Simulation summary

zirconium ditelluride (space group Pa-3) | rVV10 | compression modulus: 63 GPa
Ba2PbSnF8 (space group P4mm) | PET-MAD-S 1.6+D3(BJ) (machine-learned potential) | compression modulus: 40 GPa
YAlN2 (space group R-3m) | DFT-PBEsol | compression modulus: 198 GPa
Mg2Zn2S3Se (space group P3m1) | DFT-PBEsol | compression modulus: 63 GPa
HfTiWN3 (space group P3m1) | PET-OMAD-S (machine-learned potential) | compression modulus: 289 GPa
CdZnW2O8 (space group P2) | CHGNet 0.3.0 (machine-learned potential) | compression modulus: 110 GPa
cesium tetrafluoroaluminate (space group I-4m2) | SevenNet-l3i5 (machine-learned potential) | compression modulus: 13 GPa
NaLi7O4 (space group Cm) | SevenNet-l3i5+D3(BJ) (machine-learned potential) | compression modulus: 70 GPa
zinc-blende SiGe | optB88-vdW | compression modulus: 71 GPa
Ca2LaRuO6 (space group R-3) | DFT-PBEsol (remark: not the ground state) | compression modulus: 128 GPa
PbGe5C6 (space group P3m1) | PET-MAD-S 1.6 (machine-learned potential) | compression modulus: 163 GPa
LiPt7 (space group Fm-3m) | GFN1-xTB (tight binding) | compression modulus: 177 GPa
NiAs-type magnesium telluride | PET-OMat-S (machine-learned potential) | compression modulus: 46 GPa
InGa2As3 (space group P3m1) | DFT (r2SCAN) | compression modulus: 65 GPa
1T-hafnium disulfide | DFT (LDA) | compression modulus: 45 GPa; vs experiment: bulk modulus 31.9 GPa
Ti2Si3C5 (space group R3m) | PET-OMat-S (machine-learned potential) | compression modulus: 180 GPa